r2SCAN run on AgTlK4S4(211) surface (I222, orthorhombic) finished: surface energy = 0.30 J/m²
r²SCAN+rVV10 run on Ti2GeO6 (P321, trigonal) finished: volume = 9.9 Å³ per atom
r2SCAN run on ordered Cs0.5Rb0.5AgNO3F (P-6m2, hexagonal) finished: volume = 17.0 Å³ per atom
r2SCAN run on SnFeMn2 (P4/mmm, tetragonal) finished: calculated band gap = 0.00 eV
r2SCAN run on Sc3Rh3P2S (P-62m) finished: magnetic moment = 0.00 μB per atom
r2SCAN run on Ni4CoLa (Cmmm, orthorhombic) finished: magnetic moment = 0.54 μB per atom
r²SCAN+U run on TiNaK2F6 (Immm, orthorhombic) (remark: the magnetic order is undecided) finished: magnetic moment = 0.10 μB per atom
r²SCAN+U+rVV10 run on AgFeSeO4 (Imma) finished: density = 5.78 g/cm³, energy above competing phases = 230 meV/atom
r2SCAN run on Al3VO7 (C2), (201) surface finished: surface energy = 1.27 J/m²
the learned potential PET-MAD, at its own relaxed structure and not DFT's run on RuY3Sb4 (I-42d, tetragonal) finished: volume in a learned potential, at its own relaxed structure = 27.09 Å³ per atom, formation energy in a learned potential, at its own relaxed structures = -0.826 eV per atom, energy above rivals in a learned potential, at its own relaxed structures = 279 meV per atom
r2SCAN run on magnesium selenide (I4/mcm, tetragonal) finished: density = 3.11 g/cm³, energy above competing phases = 108 meV/atom, cohesive energy = 3.48 eV/atom; vs expt.: MgSe (cubic): density 4.2 g/cm³; MgSe (phase not stated): cohesive energy 662 kJ/mol (heats of formation)
r2SCAN run on scandium monoboride (R-3m, rhombohedral) finished: volume = 13.6 Å³ per atom
r²SCAN+rVV10 run on PdCr4(210) surface (I4/m, tetragonal) finished: work function = 4.38 eV
r2SCAN run on SrFe6Sb (P-6m2) finished: largest atomic moment = 2.99 μB, magnetisation = 1.50 T, size of the spin polarisation at Fermi level = 67 %, lead of parallel spins over the best other order = 21 meV per magnetic atom
r2SCAN run on SnSr3OSe4 (Pa-3, cubic) finished: calculated least direct gap = 2.16 eV
r²SCAN+rVV10 run on InCo2AgTe6 (P2_1, monoclinic) (remark: the magnetic order is undecided) finished: largest atomic moment = 1.23 μB, magnetisation = 0.09 T, size of the spin polarisation at Fermi level = 100 %, lead of parallel spins over the best other order = 0.0 meV per magnetic atom